First-principles data

interstitial B at the coincidence interface of tetragonal MoSi2(110) with N-terminated wurtzite AlN(000-1), most stable interstitial site, one solute atom per 0.71 nm², matched at 4:9 surface cells, rotated by 0.1°, AlN strained by -2.8% and -3.1% by r2SCAN (remark: not checked against measurements; an idealized interface, with no sites tried inside the AlN) -> energy of the segregated solute minus that of the solute at an interstitial site in bulk MoSi2 -2.42 eV
interstitial C at the coincidence interface of tetragonal MoSi2(110) with O-terminated α-quartz SiO2(0001), one solute atom per 1.59 nm², matched at 9:7 surface cells, rotated by 19°, SiO2 strained by 4.4% and 4% by r2SCAN (remark: not checked against measurements; an idealized interface, with no sites tried inside the SiO2; the partner has distorted) -> minimum segregation energy over all sites, referenced to an interstitial site in bulk MoSi2 (negative = attractive) -4.53 eV
interstitial F at the (112)[1-10] symmetric tilt grain boundary in C11b MoSi2, most stable interstitial site that displaces no host atom, one solute atom per 0.82 nm² by r2SCAN (remark: not checked against measurements) -> energy of the segregated solute minus that of the solute at an interstitial site in bulk MoSi2 -2.95 eV